Calculated properties

Ni3Ti-type TiPd3, Au atom occupying a Ti lattice site (site 2 of 2), 1 in 12 / r2SCAN meta-GGA (remark: doubtful) / ΔE_sub 1.5 eV
ZrNbSn in I4/mmm, #139, Pb atom occupying a Sn lattice site, 1 in 10 / OFR2 / average DOS within approximately ±0.4 eV of the Fermi level 0.608 states/eV per atom
U2Sb2BiAs in P-4m2, #115 / r2SCAN meta-GGA (remark: doubtful: the cells may be in different spin or electronic states, so their differences needn't come from the stated change) / average DOS within approximately ±0.4 eV of the Fermi level 0.906 states/eV per atom / spin polarisation in the vicinity of the Fermi level 57.18 % / highest spin magnetic moment among all atomic sites 2.072 Bohr magnetons
(010)-oriented Sr2AuN surface in P21/m, #11, 7.8 Å film / HISS (remark: doubtful: it includes the strain energy of another functional's geometry) / surface energy 0.5 J/m2
ordered PbHf0.5Ti0.5O3 in Cm, #8, neutral O monovacancy (site 2 of 4), 30-atom cell, from the pure elements / HSE06 hybrid DFT (remark: doubtful: it includes the strain energy of another functional's geometry) / formation enthalpy 5.3 eV
(010)-oriented TaAu5 surface in Amm2, #38, 5.6 Å film / HSEsol (remark: doubtful: it includes the strain energy of another functional's geometry) / surface energy 1.2 J/m2
(10-10)-oriented Hf2Co3Ge surface in P63/mmc, #194, 12.9 Å film / r2SCAN meta-GGA / average nearest-neighbor distance 2.500 Å / height difference between the highest and lowest nuclei in the film 11.60 Å / closest atom–atom distance 2.293 Å
Co3Cu in R-3m, #166 / MACE-MPA-0 (machine-learned potential) (remark: without LO-TO splitting) / highest-frequency Γ mode without LO–TO splitting 244 cm^-1
ordered TiPtCuIn0.5Al0.5 in P-4m2, #115, neutral Ti on the Al site, 32-atom cell / r2SCAN+SOC / average DOS within approximately ±0.4 eV of the Fermi level 0.408 states/eV per atom
(010)-oriented ordered Mg0.5Cd0.5S surface in Pmc21, #26, 14.1 Å film / HSE06 hybrid DFT / E_vac − E_CBM 3.7 eV
Pd2B in Pnnm, (010) surface, 5.1 Å film / optB88-vdW (remark: doubtful: it includes the strain energy of another functional's geometry) / surface energy 1.9 J/m2
(11-20)-oriented TiTa2NbMo4 surface in R-3m, #166, 11.3 Å film / DFT (PBEsol) / surface energy 2.8 J/m2
Ge3Bi2S6 in Cm, #8, Cl atom occupying a S lattice site (site 3 of 6), 1 in 18 / GAM (remark: doubtful: it includes the strain energy of another functional's geometry) / ΔE_sub -0.8 eV
C15 YbRh2, neutral Yb monovacancy, 24-atom cell / HSE06 hybrid DFT / average DOS within approximately ±0.4 eV of the Fermi level 0.871 states/eV per atom / spin polarisation in the vicinity of the Fermi level -1.04 % / highest spin magnetic moment among all atomic sites 0.983 Bohr magnetons
RhNiAl2 in Fm-3m, #225 / PET-OMat-S (machine-learned potential) (remark: without LO-TO splitting) / highest-frequency Γ mode without LO–TO splitting 323 cm^-1
BaSrVO4 in Cmcm, #63 / vdW-DF / magnetization M 0.1 μB/atom
(10-10)-oriented Mg4NiAu2 surface in R-3m, #166, 3.9 Å film / r2SCAN+rVV10 / surface energy 1.3 J/m2
Ti2V2AlN3 in P63/mmc / HSE06 hybrid DFT / elastic modulus C33 437.0 GPa / elastic modulus C44 135.9 GPa / Voigt-Reuss-Hill Poisson ratio ν_VRH 0.236
BaLaNO in Pmc21, #26 / r2SCAN meta-GGA (remark: doubtful: it relaxed to a cell whose proportions differ from the given one's by over 8%) / formation energy per atom -2.1 eV atom⁻¹
TaPd6Te in P4/mmm, #123, neutral Pd monovacancy (next to 8 Pd, 2 Ta and 2 Te), 32-atom cell, from the pure elements / DFT (PBEsol) / formation enthalpy 1.5 eV
β-aluminum titanate, P atom occupying an Al lattice site, 1 in 12 / HSE06 hybrid DFT (remark: doubtful: the cell isn't fully relaxed) / theoretical widest gap in the density of states around E_F 2.695 eV / theoretical E_LUMO − E_HOMO 2.695 eV
Mg3Nb2O8 in C2/m, #12, S atom occupying an O lattice site (next to 1 Nb), 1 in 16 / HSE06 hybrid DFT / theoretical widest gap in the density of states around E_F 3.513 eV / theoretical E_LUMO − E_HOMO 3.513 eV
Pd3S in Cmcm, Br substituting for S, 1 in 8 / r2SCAN meta-GGA / lattice parameter a 7.463 Å / lattice parameter b 5.392 Å / unit-cell parameter c 6.349 Å / avg. dopant–NN distance (6 neighbors) 2.501 Å / ΔV_atom/V_atom 1.204 %
TiTaNi2Al3Si in Pmm2, #25 / DFT (PBEsol) / K_0 156 GPa
SrAgCuSi2 in I-4m2, Pb substituting for Si, 1 in 10 / HSE06 hybrid DFT / average DOS within approximately ±0.4 eV of the Fermi level 0.276 states/eV per atom
Al6NP4As in Pm, #6, neutral Al monovacancy (site 2 of 6), 24-atom cell, from the pure elements / mBEEF (remark: doubtful: it includes the strain energy of another functional's geometry) / formation enthalpy 4.3 eV
Mg2Ag2Ga2Se5I in P1, close pair / DFT-LDA (remark: doubtful: it includes the strain energy of another functional's geometry) / pair interaction energy (negative = attractive) -0.322 eV
FeGe2 in I4/mcm / r2SCAN+rVV10 / average DOS within approximately ±0.4 eV of the Fermi level 0.404 states/eV per atom / spin polarisation in the vicinity of the Fermi level -5.21 % / highest spin magnetic moment among all atomic sites 1.995 Bohr magnetons; vs expt.: ordered moment 1 μB (for Fe, 4.2 K, approximate)
(100)-oriented ordered Cd0.8Hg0.2S0.8Te0.2 surface in Imm2, #44, 8.5 Å film / HSE06 hybrid DFT / ionization potential (IP) 5.7 eV
(110)-oriented PdCuZnAl surface in P4mm, #99, 6.4 Å film / DFT (PBEsol) / work function Φ 4.7 eV
RuCu3Al6 in P3m1, #156, Cd atom occupying an Al lattice site (site 1 of 6), 1 in 18 / DFT (PBEsol) / average DOS within approximately ±0.4 eV of the Fermi level 0.235 states/eV per atom
Ag2CdSnTeS2Se in Cm, #8 / r2SCAN meta-GGA / threshold energy for strong absorption (10 per micrometer) 1.840 eV / reflectance (589 nm) 25.53 % / 589 nm refractive index 2.855 / k at 589 nm 0.690 / 193 nm refractive index 2.002 / k at 193 nm 1.879